First-principles data

Compound	Symmetry	Case	Method	Remark	Work function [eV]
V4AuAsN2	P-6m2	(11-20) surface, thickness t = 7.5 Å	optPBE-vdW	-	4.59
PdAg2	I4/mmm	(001) surface, 11.8 Å film	r2SCAN+SOC	-	4.29
TiRhAs	F-43m	(110) surface, thickness t = 6.2 Å	LDA	-	4.43
Mg3Ru	I4/mmm	(100) surface, thickness t = 10.2 Å	HISS	doubtful: the cell's symmetry or starting geometry may have kept it from a lower structure	3.62
TaTcIrAl	F-43m	(110) surface, thickness t = 10.9 Å	HSE06	-	4.65
Sc3Rh2	-	(0001) film, about 11 Å thick, with Hf for the outermost Sc	MS1	-	2.87
NbRh5	-	thin film exposing the (100) face, ~8 Å thick, outermost Nb replaced by Mo	rev-vdW-DF2	-	4.83
RhCuSe4	P2/m	(100) surface, thickness t = 19.2 Å	LDA	-	5.92
CaPdCuGa2	I-4m2	(100) surface, 4.2 Å film	r2SCAN	-	3.83
Ti2NbSn	Cmcm	(001) surface, thickness t = 9.4 Å	r2SCAN	-	4.33
CrRu2	Pnma	(100) surface, 5.1 Å film	r2SCAN+rVV10	-	4.70
ScZrZn3	-	thin film exposing the (010) face, ca. 13 Å thick, in the ordered crystal's own setting, outermost Sc sites occupied by Mg	r2SCAN	-	3.72
Y4N3	R-3m	(11-20) surface, thickness t = 8.6 Å	r2SCAN+D3(BJ)-ATM	-	2.88
Ag5Al	-	thin film exposing the (10-10) face, film thickness ca. 9 Å, Miller–Bravais indices {11-20} in the hexagonal parent, Li substitution at the outermost Ag positions	r2SCAN	-	2.84
LaFeSn3	I4mm	(100) surface, 9.3 Å film	PBEsol	-	4.03
CaNiIn2	-	thin film exposing the (001) face, around 8 Å in thickness	PBEsol	-	3.91
SrMgZnGe2	I-4m2	(100) surface, thickness t = 10.9 Å	HSE06	-	3.52
SrMgZn2	R-3m	(11-20) surface, thickness t = 4.6 Å	HSE06	-	3.18
Pt2Pd7	P-31m	(11-20) surface, thickness t = 7.1 Å	HSE06	-	5.17
Sc2Pt5Zn	-	thin film exposing the (100) face, ca. 8 Å thick, in the ordered crystal's own setting, outermost Pt sites occupied by Pd	r2SCAN	-	3.88
Y6GeTe3Se2	C2/m	(010) surface, thickness t = 18.6 Å	r2SCAN+SOC	-	2.72
BaAu2InSn	I-4m2	(100) surface, 6.9 Å film	TM	-	3.59
Ti2Mo	I4/mmm	(001) surface, thickness t = 9.4 Å	PBEsol	-	3.53
Hf4MnRh3	P4/mmm	(110) surface, thickness t = 4.5 Å	PBEsol	-	3.94
Rh2InSn	I4/mmm	(100) surface, 8.7 Å film	rev-vdW-DF2	-	4.79
ZrAgAl	-	thin film exposing the (100) face, ~11 Å thick, outermost Ag replaced by Pd	LDA	-	4.15
Pd2AuCuSn4	P-3m1	(11-20) surface, 10.3 Å film	r2SCAN	-	4.58
Pt4NiAu	P4/mmm	(101) surface, 10.7 Å film	HSE06	-	5.03
NiCu2	P-3m1	(10-11) surface, thickness t = 10.2 Å	HSE12s	doubtful: the run may have ended in a false, metastable or unconverged electronic or spin state	4.55
CoNi2	Immm	(001) surface, thickness t = 11.0 Å	HSE06	doubtful: the cells may be in different spin or electronic states, so their differences needn't come from the stated change	4.07
CaSn2	-	(10-10) film, about 12 Å thick, with Ga for the outermost Sn	HSEsol	doubtful: this k-mesh is coarse for a metal	4.01
Co3Ga4	R-3m	(0001) surface, thickness t = 12.8 Å	r2SCAN	-	4.79